Computed values

homogeneous gas reaction in which W(CH$_3$)$_6$ and SiH$_2$Cl$_2$ swap ligands to yield W(CH$_3$)$_5$Cl and SiH$_2$ClCH$_3$ | ωB97M-V//ωB97X-D3(BJ) | ratio of the Eckart tunneling-corrected to the uncorrected rate constant for the highest TS at 100 °C 1 | ratio of the Eckart tunneling-corrected to the uncorrected rate constant for the highest TS at 200 °C 1 | ratio of the Eckart tunneling-corrected to the uncorrected rate constant for the highest TS at 300 °C 1 | ratio of the Eckart tunneling-corrected to the uncorrected rate constant for the highest TS at 400 °C 1
oxidative addition reaction Ru(CH$_2$CHCHCH$_2$)(CO)$_2$ + CH$_3$OH → RuH(CH$_2$CHCHCH$_2$)(CH$_3$O)(CO)$_2$ in the gas phase | ωB97M-V//ωB97X-D3(BJ) | ratio of the Eckart tunneling-corrected to the uncorrected rate constant for the highest TS at 100 °C 2.4 | ratio of the Eckart tunneling-corrected to the uncorrected rate constant for the highest TS at 200 °C 1.7 | ratio of the Eckart tunneling-corrected to the uncorrected rate constant for the highest TS at 300 °C 1.4 | ratio of the Eckart tunneling-corrected to the uncorrected rate constant for the highest TS at 400 °C 1.3
the gas-phase oxidative addition Ir(hfac)(CO)2 + Si2H6 → Ir(SiH3)2(hfac)(CO)2, hfac: hexafluoroacetylacetonate | ωB97M-V//ωB97X-D3(BJ) | ratio of the Eckart tunneling-corrected to the uncorrected rate constant for the highest TS at 100 °C 1 | ratio of the Eckart tunneling-corrected to the uncorrected rate constant for the highest TS at 200 °C 1 | ratio of the Eckart tunneling-corrected to the uncorrected rate constant for the highest TS at 300 °C 1 | ratio of the Eckart tunneling-corrected to the uncorrected rate constant for the highest TS at 400 °C 1
gas-phase ligand exchange ScCl3 + Si(CH3)3(N(CH3)2) → Sc(N(CH3)2)Cl2 + SiCl(CH3)3 | ωB97M-V//ωB97X-D3(BJ) | ratio of the Eckart tunneling-corrected to the uncorrected rate constant for the highest TS at 100 °C 1 | ratio of the Eckart tunneling-corrected to the uncorrected rate constant for the highest TS at 200 °C 1 | ratio of the Eckart tunneling-corrected to the uncorrected rate constant for the highest TS at 300 °C 1 | ratio of the Eckart tunneling-corrected to the uncorrected rate constant for the highest TS at 400 °C 1